Computed values

1. BKS$_{3}$Tl$_{2}$ (space group P2$_{1}$/m, no. 11): HSE06 hybrid DFT calculated minimum direct band gap 1.91 eV, calculated band gap in the presence of spin-orbit coupling 1.67 eV, calculated min. direct gap (incl. SOC) 1.67 eV